DFT results

Crystal & Space group & Method & Remark & low-frequency dielectric constant & measured \\
\hline
Se1 Te3 Zn4 & No. 215 & DFT (PBEsol) & doubtful & 11 & - \\
In1 N3 Sc1 Y1 & No. 107 & DFT (PBEsol) & doubtful & 80 & - \\
spinel MgRh2O4 & - & DFT (PBE) & doubtful & 11 & - \\
Ag1 Br2 Cl3 Na4 & No. 71 & DFT (PBEsol) & - & 9 & - \\
YInHf2O7 & C2 & DFT (PBEsol) & - & 10 & - \\
Cs2AgBi & Cmcm & DFT (PBE) & doubtful & 13 & - \\
Al2PAs & Pmn21 & DFT (PBEsol) & doubtful & 11 & - \\
Hf1 S4 Ti1 & No. 7 & DFT (PBE) & doubtful & 28 & - \\
KBr & Pm-3m & DFT (PBEsol) & - & 8 & KBr (phase not stated): static permittivity 4.9 (single crystal, 298 K, 1 kHz to 10 GHz) \\
Al1 N4 Sc1 Y2 & No. 8 & DFT (PBE) & - & 15 & - \\
3C-silicon carbide & - & DFT (PBEsol) & doubtful & 10 & static permittivity 9.72 (β, 300 K) \\
Hg1 Mg1 S4 Zn2 & No. 156 & DFT (PBEsol) & doubtful & 10 & - \\